| crystal | symmetry | theory | lowest ω_opt(Γ) (< 0 if imaginary) [cm^-1] |
|---|---|---|---|
| TlInN2 | P3m1 | PET-MAD-S 1.6 (machine-learned potential) | 42.44 |